Compound  Space group  Theory  Result
Cs4Ce3YS8  R-3m, rhombohedral  HSE06  computed band gap E_g 2.81 eV
C8H24MnN2Se10Sn4  I-4, tetragonal  r2SCAN+rVV10  electric field gradient (EFG) V_zz at manganese nuclei 3.72 ×10²¹ V/m²; Mn quadrupolar asymmetry parameter η_Q 0.00; absolute value of the nuclear quadrupole coupling constant of manganese 29.6 MHz; highest pure quadrupole resonance frequency of manganese 8.89 MHz; electric field gradient (EFG) V_zz at tin nuclei -7.24 ×10²¹ V/m²; Sn quadrupolar asymmetry parameter η_Q 0.31
RbGdTe2  R-3m, rhombohedral  r2SCAN+rVV10  effective mass of holes in the a–b plane 0.44 m₀; c-axis hole effective mass 2.8 m₀
Ag3BiSe4  I-42m, tetragonal  HSE06  computed band gap with SOC 0.00 eV
C10H16N4O7Zn  P-1  r2SCAN+rVV10  N–H nearest-neighbor distance 1.01 angstrom; H–C nearest-neighbor distance 1.08 angstrom; C–O nearest-neighbor distance 1.24 angstrom; distance between nearest carbon atoms 1.39 angstrom; N–Zn nearest-neighbor distance 1.98 angstrom
Zn2TeSe  P3m1  r2SCAN+rVV10 shifted to the HSE06 gap  refractive index extrapolated to infinite wavelength 2.60; electronic dielectric constant 6.79; n(589 nm) 2.81; birefringence Δn at long wavelengths 0.032; birefringence (λ = 589 nm) 0.168; direct absorption edge (α = 1 μm⁻¹) 2.02 eV
MgSc8S4  I4/m  r²SCAN  real part of the dielectric function at 633 nm 0.71; imaginary dielectric function ε_2(633 nm) 12
Ca4CuAg3  Pmm2  r²SCAN  g(E_F) 0.59 per eV per atom